InMgO2 (space group R-3m)
functional: r2SCAN
mass density: 5.25 g/cm^3
energy above the lowest-energy combination of other phases: 216 meV atom⁻¹
E_coh: 4.49 eV/atom

LaMgCo2 (space group Pmma)
functional: PBEsol
heat of formation: -0.04 eV/atom

Ag3GaI4 (space group Pmna)
functional: r2SCAN+rVV10
heat of formation: -0.20 eV/atom

Zn5CN2 (space group P2221)
functional: r2SCAN+rVV10
theoretical bandgap energy: 0.00 eV

S24Sb4Sc4Sn7 (001) (space group C2/m)
functional: r2SCAN+rVV10
E_surf: 0.13 J m-2

Mn4IrPd3 (space group P4mm)
functional: r2SCAN
net magnetization: 0.02 μB/atom

TaMoMn4 (space group P63mc)
functional: r2SCAN
bulk modulus K: 117 GPa

Heusler Co2TiAl (space group Fm-3m), double counting: fixed, bands: pbesol, kelvin: 600
functional: PBEsol+DMFT at 600 K with a fixed double counting
spectral weight on magnetic ions normalised to the total at the poorer edge of the DMFT energy gap, assigned 0 if there is no gap or a broad band sets it: 0.00 %

Ba3Ge2Sn4 (space group C2/m)
functional: r2SCAN
modulus of rigidity: 24 GPa
elastic modulus: 59 GPa

AgPt3Ti2 (space group Pmc21)
functional: r2SCAN
net magnetization: 0.00 μB/atom

GaNbO2 (space group P63/mmc)
functional: r2SCAN
mass density: 6.64 g/cm^3
energy above the lowest-energy combination of other phases: 77 meV atom⁻¹
E_coh: 5.76 eV/atom
DOS(EF): 0.12 per eV per atom

Co2F6Li (space group C2)
functional: r2SCAN+U
net magnetization: 0.11 μB/atom

AlC3Cr2Ti2 MAX phase (10-10)
functional: PBEsol
E_surf: 2.16 J m-2

Cr3N8Th4 (107) (space group I4/mmm)
functional: PBEsol
E_surf: 1.67 J m-2

Fe11O16 (space group P63mc)
functional: r2SCAN+U
E(lowest non-altermagnetic order) − E(lowest altermagnetic order): -78.9 meV per magnetic atom

IrO4Y (space group P21/c)
functional: r2SCAN
mass density: 7.88 g/cm^3
E_coh: 5.87 eV/atom

Ti6Se7S2 (space group R-3)
functional: r2SCAN
heat of formation: -1.36 eV/atom

Pt2Al3Si (space group R3m)
functional: r2SCAN
net magnetization: 0.00 μB/atom

Ni2O5Sn (space group P2/c)
functional: r2SCAN+U+rVV10
mass density: 6.33 g/cm^3

Eu3Hf3Sb4 (space group C2/m)
functional: r2SCAN
heat of formation: -0.83 eV/atom

O5Ta4 (space group I41/amd)
functional: r2SCAN
bulk modulus K: 243 GPa

MnO6SnV (space group P21/c)
functional: r2SCAN+U+rVV10
net magnetization: 0.44 μB/atom

GeHfIn2Te6 (space group P-3m1)
functional: r2SCAN+rVV10
average volume per atom: 33.2 Å3/atom

CrTi3Se6S2 (space group Cm)
functional: r2SCAN+rVV10
mass density: 4.86 g/cm^3
energy above the lowest-energy combination of other phases: 26 meV atom⁻¹
E_coh: 4.59 eV/atom
DOS(EF): 0.30 per eV per atom

CrCu2O5 (space group C2/m)
functional: r2SCAN+U
mass density: 4.30 g/cm^3
energy above the lowest-energy combination of other phases: 8 meV atom⁻¹

N3VW (space group P63mc)
functional: r2SCAN
net magnetization: 0.00 μB/atom

BSc3Se6 (space group C2/m)
functional: r2SCAN+rVV10
average volume per atom: 23.4 Å3/atom

LaHfCoSi (space group P21/m)
functional: r2SCAN
average volume per atom: 20.4 Å3/atom

As4Fe4LaLi2 (space group I4/mmm), double counting: fixed, bands: r2scan, kelvin: 600
functional: r2SCAN+DMFT at 600 K with a fixed double counting
spectral weight on magnetic ions normalised to the total at the poorer edge of the DMFT energy gap, assigned 0 if there is no gap or a broad band sets it: 0.00 %

LaS4V (space group P-1)
functional: r2SCAN+rVV10
average volume per atom: 21.0 Å3/atom

Ba6AuScHf2Ge2O18 (space group I4/mmm)
functional: r2SCAN
mass density: 7.71 g/cm^3
energy above the lowest-energy combination of other phases: 55 meV atom⁻¹
E_coh: 5.83 eV/atom

Co3NiSn2 (space group P4/mmm)
functional: r2SCAN
heat of formation: 0.27 eV/atom